[GGA-PBEsol] InGa₂Sn [P4/nmm], neutral Sn vacancy defect (VSn), 32-atom supercell, elemental reference states: defect formation energy = 0.4 eV
[HSE] Rh₂AgSn₂ [P4/mbm], (100) surface plane, 11.3 Å thick film (remark: doubtful: it includes the strain energy of another functional's geometry): specific surface energy = 1.6 J/m2
[HSE] MnFe₂CoNi₂ [P4mm]: total magnetic moment per atom = 2.1 μ_B/atom
[N12-SX] ordered Mg₀.₅Zn₀.₅Te [Pnma], (100) surface plane, 11.2 Å thick film: conduction band minimum below the vacuum level = 3.7 eV
[r²SCAN] Ti₆Mo₂AlCo₃ [Cmmm]: average distance from Co to its 8 nearest neighbors = 2.669 angstrom
[GGA-PBEsol] ScFe₆Ge₄ [R3̄m], (0001) surface plane, 13.1 Å thick film (remark: not the ground state): work function Φ = 4.9 eV
[LDA] SrP₂ [P2₁/c], (001) surface plane, 8.9 Å thick film (remark: doubtful: the cells may differ in a second way, such as a distortion that only some of them made, so their differences needn't come from the stated change): conduction band minimum below the vacuum level = 3.4 eV
[r²SCAN] CoNiCu₃ [R3m], (112̄0) surface plane, 5.0 Å thick film: specific surface energy = 2.1 J/m2
[MS-PBEl] PtBiSe [P2₁3], (001) surface plane, 6.4 Å thick film: conduction band minimum below the vacuum level = 4.2 eV
[r²SCAN] Ba₃Sr₅Ti₈O₂₄ [P4/mmm], neutral Sr vacancy defect (VSr) (site 4 of 4), 40-atom supercell, elemental reference states: defect formation energy = 9.7 eV
[GGA-PBEsol] HfZr₂TiO₈ [Imm2], (100) surface plane, 10.1 Å thick film (remark: doubtful: a label or description may not fit the structure that was computed): conduction band minimum below the vacuum level = 5.2 eV
[r²SCAN] stannite Ag2CdGeSe4 [I-42m], (100) surface, 8.8 Å film: specific surface energy = 0.6 J/m2